When the Mn_{Ga}–N_{i} pair in wurtzite GaN [No. 186] (charge -1, spin 2, about Cs symmetry, nucleus: Ga with 4 N at 1.92 to 1.96 Å, 3.07 Å from the atom with the most spin, mean of 2 alike) is calculated with HSE06, the ⁶⁹Ga quadrupolar coupling constant CQ is -10.7 MHz, the electric field gradient asymmetry parameter is 0.44, the spin-up minus spin-down electron count in the atom's Voronoi cell is 0.006 electrons, the l = 0 projected spin population in the atom's PAW sphere is 0.002 electrons, the PAW-sphere p spin population of the atom is 0.002 electrons and the integrated d spin density inside the atomic PAW sphere is 0.002 electrons.
When the Be_{Ga}–In_{Ga} pair in beta-Ga2O3 [No. 12] (charge 0, spin 1/2, on the Ga site with 4 O at a mean 1.84 Å and the Ga site with 6 O at a mean 2.00 Å, about C1 symmetry, nucleus: Ga with 6 O at 1.91 to 2.10 Å, 2.1 Å from the atom with the most spin) is calculated with PBEsol on HSE06 geometries, the ⁶⁹Ga quadrupolar coupling constant CQ is 14.1 MHz and the spin-up minus spin-down electron count in the atom's Voronoi cell is -0.005 electrons.